Computed values

Task: estimate the r2SCAN on HSE06 geometries result for titanium incorporated on the hafnium sublattice in ferroelectric orthorhombic HfO2 (charge +2, spin 1, about C1 symmetry, nucleus: O with 1 Ti at 2.07 Å, 2 Hf at 2.14 to 2.31 Å and 1 O at 2.24 Å, 2.62 Å from the atom with the most spin) (remark: a lower, rearranged state exists; the electron may be partly the host's own; in a test radical the isotropic part was over 25% off the all-electron value).
Answer: isotropic part of the ¹⁷O hyperfine tensor -43.5 MHz and axial component of the ¹⁷O hyperfine tensor, (A∥ − A_iso)/2 -35.9 MHz